Computed values

formula; symmetry; theory; lowest optical phonon at the zone centre (negative if imaginary) [cm⁻¹]
GaAl3P3Sb; P3m1; DFT-HSE06; 55.25